DFT results

Compound; Space group; System; Method; Remark; Result
Bi₂F₂OSr₂Ti₂(100) surface; I4/mmm, No. 139; 6.1 Å film; BEEF-vdW; doubtful; density of states N(E) averaged over approximately EF ± 0.2 eV 0.481 states/eV per atom
Cu₅Pt₂(001) surface; C2/c, No. 15; 10.2 Å film; DFT-r2SCAN; doubtful; density of states N(E) averaged over approximately EF ± 0.2 eV 0.387 states/eV per atom
AsGaHf₄N₂(112̄0) surface; P6̄m2, No. 187; 8.2 Å film; r2SCAN+SOC; -; density of states N(E) averaged over approximately EF ± 0.2 eV 0.474 states/eV per atom
BaGaZn₃; I4mm, No. 107; -; HSE12s; -; density of states N(E) averaged over approximately EF ± 0.2 eV 0.488 states/eV per atom
B₂Pt₃(101̄0) surface; R3̄c, No. 167; 6.8 Å film; DFT-r2SCAN; -; density of states N(E) averaged over approximately EF ± 0.2 eV 0.391 states/eV per atom
Al₂IrRh(110) surface; Fm3̄m, No. 225; 4.2 Å film; r2SCAN+SOC; -; density of states N(E) averaged over approximately EF ± 0.2 eV 0.626 states/eV per atom
BaCoSi2; Pmmn; (100) surface, 7.7 Å film; DFT-HSE06; -; density of states N(E) averaged over approximately EF ± 0.2 eV 0.629 states/eV per atom
Ag₂Co₃Cu₂; I4mm, No. 107; -; DFT-r2SCAN; -; "density of states N(E) averaged over approximately EF ± 0.2 eV 0.524 states/eV per atom; spin polarisation near the Fermi level -45.41 %; largest local spin magnetic moment μ_spin 1.925 Bohr magnetons"
As₂BaIrNi(100) surface; I4̄m2, No. 119; 6.0 Å film; r2SCAN+rVV10; -; density of states N(E) averaged over approximately EF ± 0.2 eV 0.284 states/eV per atom
AgW₅; -; slab cut parallel to the (010) plane, about 14 Å thick ({100} on the underlying cubic axes); DFT (LDA); -; density of states N(E) averaged over approximately EF ± 0.2 eV 0.980 states/eV per atom
ScNbGe; I4/mmm; (001) surface, 14.8 Å film; HSE12; -; density of states N(E) averaged over approximately EF ± 0.2 eV 0.516 states/eV per atom
SrMnNiAs2; I-4m2; -; DFT (LDA); -; "density of states N(E) averaged over approximately EF ± 0.2 eV 0.945 states/eV per atom; spin polarisation near the Fermi level 0.66 %; largest local spin magnetic moment μ_spin 2.307 Bohr magnetons"
MgPd₂Zn(110) surface; P4/mmm, No. 123; 4.2 Å film; DFT (LDA); doubtful; density of states N(E) averaged over approximately EF ± 0.2 eV 0.487 states/eV per atom
AsTi₂(001) surface; I4/mmm, No. 139; 21.1 Å film; DFT-PBEsol; -; density of states N(E) averaged over approximately EF ± 0.2 eV 0.914 states/eV per atom
SrSn4; Cmcm; (110) surface, 9.1 Å film; DFT-PBEsol; -; density of states N(E) averaged over approximately EF ± 0.2 eV 0.437 states/eV per atom
Co₄Cu₂Ni(112̄0) surface; R3m, No. 160; 4.9 Å film; WC; -; "density of states N(E) averaged over approximately EF ± 0.2 eV 1.117 states/eV per atom; largest local spin magnetic moment μ_spin 1.888 Bohr magnetons"
MnAu2Sn6; Immm; (001) surface, 7.1 Å film; optB88-vdW; -; "density of states N(E) averaged over approximately EF ± 0.2 eV 0.687 states/eV per atom; spin polarisation near the Fermi level -27.15 %; largest local spin magnetic moment μ_spin 2.678 Bohr magnetons"
AgPt₂Ru₃(010) surface; Cm, No. 8; 4.1 Å film; mBEEF; -; density of states N(E) averaged over approximately EF ± 0.2 eV 1.422 states/eV per atom
AlCo₂Ir(110) surface; P4/mmm, No. 123; 3.7 Å film; DFT-r2SCAN; -; "density of states N(E) averaged over approximately EF ± 0.2 eV 0.481 states/eV per atom; spin polarisation near the Fermi level 4.14 %; largest local spin magnetic moment μ_spin 1.785 Bohr magnetons"
CuSr₂; -; slab cut parallel to the (110) plane, about 8 Å thick, with Mg for the outermost Cu; DFT-HSE06; -; density of states N(E) averaged over approximately EF ± 0.2 eV 1.046 states/eV per atom
Au₁₃Cu₂(110) surface; P1̄, No. 2; 7.9 Å film; r2SCAN+SOC; -; density of states N(E) averaged over approximately EF ± 0.2 eV 0.281 states/eV per atom
CrIr2Pd; R-3m; (11-20) surface, 13.4 Å film; vdW-DF-C09; -; density of states N(E) averaged over approximately EF ± 0.2 eV 0.992 states/eV per atom
Ag₄Cu₅; -; slab cut parallel to the (001) plane, about 12 Å thick ({531} on the underlying cubic axes); DFT-HSE06; -; density of states N(E) averaged over approximately EF ± 0.2 eV 0.235 states/eV per atom
C₂Mo₃N₂Ta; P6̄m2, No. 187; -; vdW-DF-cx; -; density of states N(E) averaged over approximately EF ± 0.2 eV 0.253 states/eV per atom
AgPd₂RhSc₄(101̄0) surface; R3̄m, No. 166; 6.7 Å film; DFT-r2SCAN; -; density of states N(E) averaged over approximately EF ± 0.2 eV 0.750 states/eV per atom
CGe₄Sn₃(112̄0) surface; P3m1, No. 156; 6.1 Å film; DFT-HSE06; doubtful; density of states N(E) averaged over approximately EF ± 0.2 eV 0.180 states/eV per atom
GaIr₂W; -; slab cut parallel to the (110) plane, about 10 Å thick, with Sn for the outermost Ga; DFT (LDA); -; density of states N(E) averaged over approximately EF ± 0.2 eV 0.601 states/eV per atom
AgAl₂MgSr(010) surface; Imm2, No. 44; 6.8 Å film; DFT-r2SCAN; -; density of states N(E) averaged over approximately EF ± 0.2 eV 0.643 states/eV per atom
rock-salt GaP; Fm-3m; (001) surface, 7.6 Å film; DFT-PBEsol; -; density of states N(E) averaged over approximately EF ± 0.2 eV 0.542 states/eV per atom
Ga₅PdRh₄; P4/mmm, No. 123; -; mBEEF; -; density of states N(E) averaged over approximately EF ± 0.2 eV 0.326 states/eV per atom
AgGeSc(101̄0) surface; P6̄2m, No. 189; 7.9 Å film; DFT (LDA); -; density of states N(E) averaged over approximately EF ± 0.2 eV 0.546 states/eV per atom
Ga₂LaPt; -; slab cut parallel to the (001) plane, about 9 Å thick (on the ordered crystal's own axes), with In for the outermost Ga; optB88-vdW; -; density of states N(E) averaged over approximately EF ± 0.2 eV 0.778 states/eV per atom